First-principles data

Task: estimate the transition-state theory on rev-vdW-DF2//r2SCAN+rVV10 result for pentakis(dimethylamido)tantalum adsorbed on a full inhibitor layer of bis(dimethylamino)dimethylsilane (bound by SiMe2(NMe2)2 + H* → SiC4H12N* + C2H7N; 2.1 per nm²), less one molecule per cell, on a-SiO2 with a surface OH coverage of 4.1 per nm² (10 Pa gas pressure, 1.45 nm² cell) (remark: not checked against measurements; one patch of a glass that a learned potential made; the reference layer relaxed to a lower form; the slab has a lower form; with estimated vibrations).
Answer: log10 of the equilibrium fractional coverage by the intact molecule at 250 °C, ignoring reactions -9.1